Calculated properties

Calculations on monoclinic GaZn₃Rh₂Ca₂ (Cm, monoclinic) with r²SCAN yield a Rh–Ga nearest-neighbor distance of 2.47 Å, a Rh–Zn nearest-neighbor distance of 2.51 Å and a Ca–Rh nearest-neighbor distance of 3.00 Å. With r²SCAN, we obtain for tetragonal ZrSc₂YSb₂ (I4mm, tetragonal) a Sc–Sb nearest-neighbor distance of 2.98 Å, an Y–Sb nearest-neighbor distance of 3.02 Å and a Zr–Sb nearest-neighbor distance of 3.07 Å.